First-principles data

At the DD-PBE0 on HSE06 geometries level, Rh_Hf in Hf1 O4 Zr1 (Pc, No. 7) (polar orthorhombic phase, Hf and Zr in alternate (001) planes, charge +1, spin 1, about C1 symmetry, nucleus: Rh with 6 O at 1.80 to 2.07 Å, part of the defect and with the most spin) shows a Voronoi atomic spin population ρ of 1.079 electrons.

At the r²SCAN on HSE06 geometries level, In on Si's site next to Te on Si's site in diamond cubic Si (Fd-3m) (charge 0, spin 1/2, about C3v symmetry, nucleus: In with 3 Si at 2.50 Å and 1 Te at 2.85 Å, part of the defect, 4.35 Å from the atom with the most spin) (remark: the cell is far too small for this state) shows a Voronoi atomic spin population ρ of 0.011 electrons.

According to r²SCAN on HSE06 geometries, Mn_Si in 3C-SiC (3C polytype, charge +1, spin 1, about Td symmetry, nucleus: Si with 4 C at 1.88 to 1.91 Å, 3.1 Å from the atom with the most spin, mean of 12 alike) (remark: may be spin-contaminated) has a Voronoi atomic spin population ρ of 0.011 electrons.

At the r²SCAN on HSE06 geometries level, Cl_O-Y_Al in alpha-Al2O3 (R-3c, No. 167) (charge 0, spin 1/2, about C1 symmetry, nucleus: O with 3 Al at 1.80 to 1.91 Å and 1 Y at 2.16 Å, 2.16 Å from the atom with the most spin) (remark: this charge is never the stable one) shows a Voronoi atomic spin population ρ of 0.047 electrons.

According to HSE, C on O's site next to C on O's site in HfO2 (Pca21) (charge +1, spin 1/2, on the O site with 4 Hf at a mean 2.18 Å and the O site with 4 Hf at a mean 2.18 Å, about C1 symmetry, nucleus: Hf with 6 O at 1.97 to 2.48 Å and 2 C at 2.27 to 2.29 Å, 2.27 Å from the atom with the most spin) (remark: the electron may be partly the host's own) has a Voronoi atomic spin population ρ of 0.099 electrons, a site-projected net spin of p character (PAW sphere) of 0.003 electrons and a N_d↑ − N_d↓ in the atom's PAW sphere of 0.087 electrons.

According to PBEsol on HSE06 geometries, Nb_Zr in monoclinic ZrO2 (charge 0, spin 1/2, about C1 symmetry, nucleus: Zr with 7 O at 2.04 to 2.28 Å, 3.32 Å from the atom with the most spin) has a Voronoi atomic spin population ρ of 0.001 electrons.

At the HSE level, Cr_Si in sinoite (Si2N2O) (charge -1, spin 3/2, about C1 symmetry, nucleus: Si with 1 O at 1.63 Å and 3 N at 1.67 to 1.74 Å, 3.06 Å from the atom with the most spin) shows a Voronoi atomic spin population ρ of 0.008 electrons, a PAW-sphere s spin population of the atom of 0.002 electrons, a site-projected net spin of p character (PAW sphere) of 0.004 electrons and a N_d↑ − N_d↓ in the atom's PAW sphere of 0.002 electrons.

According to HSE, Tc_Ti in rutile (TiO2) (charge +1, spin 1, about C2 symmetry, nucleus: Ti with 6 O at 1.93 to 1.99 Å, 3.58 Å from the atom with the most spin, mean of 2 alike) has a Voronoi atomic spin population ρ of 0.012 electrons, a PAW-sphere s spin population of the atom of 0.001 electrons, a site-projected net spin of p character (PAW sphere) of 0.001 electrons and a N_d↑ − N_d↓ in the atom's PAW sphere of 0.011 electrons.

According to r²SCAN on HSE06 geometries, Hf_La-v_O in hexagonal La2O3 (P-3m1, No. 164) (charge 0, spin 1/2, on the O site with 4 La at a mean 2.39 Å, about Cs symmetry, nucleus: La with 7 O at 2.37 to 2.78 Å, 3.86 Å from the atom with the most spin) (remark: this charge is never the stable one) has a Voronoi atomic spin population ρ of 0.043 electrons.

At the DD-PBE0 on HSE06 geometries level, Zn on Ga's site next to a vacancy of As in zinc-blende GaAs (F-43m) (charge -1, spin 1/2, about Cs symmetry, nucleus: Ga with 4 As at 2.45 to 2.46 Å, 4.15 Å from the atom with the most spin) (remark: this charge is never the stable one) shows a Voronoi atomic spin population ρ of 0.025 electrons.

According to r²SCAN on HSE06 geometries, Zr on Al's site next to a vacancy of N in wurtzite AlN (P63mc) (charge 0, spin 1, about Cs symmetry, nucleus: Zr with 4 N at 2.10 to 2.86 Å, part of the defect and with the most spin) has a Voronoi atomic spin population ρ of 0.780 electrons.

According to r²SCAN on HSE06 geometries, S_C in cubic diamond (C) (charge -1, spin 1/2, about C2v symmetry, nucleus: C with 4 C at 1.53 to 1.56 Å, 3.07 Å from the atom with the most spin, mean of 4 alike) (remark: probably depends on the cell's size) has a Voronoi atomic spin population ρ of 0.008 electrons.